Computed values

| compound | symmetry | system | functional | result | experiment |
|---|---|---|---|---|---|
| In3Al2P4As | Cm | neutral Al vacancy (site 1 of 2), 30-atom cell | LDA | computed largest spacing between adjacent energy levels near the Fermi level 0.235 eV; computed energy gap between occupied and unoccupied states 0.000 eV | - |
| rhombohedral Li2MgMn3O8 (lithium magnesium manganese oxide) | #166 | neutral antisite Mn on the Li sublattice, 28 atoms per supercell | optB88-vdW | computed largest spacing between adjacent energy levels near the Fermi level 0.251 eV; computed energy gap between occupied and unoccupied states 0.000 eV | - |
| 2H-WSe2 | - | W-site In, 1 out of 8 | r2SCAN+rVV10 | computed largest spacing between adjacent energy levels near the Fermi level 0.388 eV; computed energy gap between occupied and unoccupied states 0.000 eV | undoped WSe2 (2H, P63/mmc): band gap = 1.2 eV (bulk, indirect) |
| rhombohedral ScAlSb2 (scandium aluminum antimonide) | #160 | - | PBEsol | computed largest spacing between adjacent energy levels near the Fermi level 0.886 eV; computed energy gap between occupied and unoccupied states 0.886 eV | - |
| SnSi4C5 | R3m | - | LDA | computed largest spacing between adjacent energy levels near the Fermi level 1.031 eV; computed energy gap between occupied and unoccupied states 1.031 eV | - |
| wurtzite CdSe | #186 | Se-site As, 1 out of 18 | HSE06 | computed largest spacing between adjacent energy levels near the Fermi level 1.031 eV; computed energy gap between occupied and unoccupied states 0.221 eV; maximum local spin moment 0.214 μB | undoped CdSe (P63mc): band gap = 1.7 eV (300 K) |
| SnGe3Si2N8 | Pm | - | HSE06 | computed largest spacing between adjacent energy levels near the Fermi level 3.778 eV; computed energy gap between occupied and unoccupied states 3.778 eV | - |
| Mg3Zn5O8 | Cm | - | PBE+D3(BJ) | computed largest spacing between adjacent energy levels near the Fermi level 1.596 eV; computed energy gap between occupied and unoccupied states 1.596 eV | - |
| B1 LiCl | - | - | vdW-DF-cx | computed largest spacing between adjacent energy levels near the Fermi level 6.450 eV; computed energy gap between occupied and unoccupied states 6.450 eV | band gap = 9.4 eV (NaCl structure) |
| trigonal Al4TeSe2S | #156 | neutral S vacancy, 32 atoms per supercell | r2SCAN+D3(BJ) | computed largest spacing between adjacent energy levels near the Fermi level 0.505 eV; computed energy gap between occupied and unoccupied states 0.505 eV | - |
| AgTaO3 | R-3c | neutral Ta-on-Ag antisite, 30-atom cell | HSE06@PBE | computed largest spacing between adjacent energy levels near the Fermi level 1.945 eV; computed energy gap between occupied and unoccupied states 0.910 eV | - |
| hexagonal Na3Sb | - | - | SCAN | computed largest spacing between adjacent energy levels near the Fermi level 0.918 eV; computed energy gap between occupied and unoccupied states 0.918 eV | band gap = 1.1 eV (α) |